DFT results

| Crystal | Space group | Theory | Average DOS within approximately ±0.2 eV of the Fermi level [states/eV per atom] |
|---|---|---|---|
| Nb1 Te4 W1 | No. 187 | rev-vdW-DF2 | 0.572 |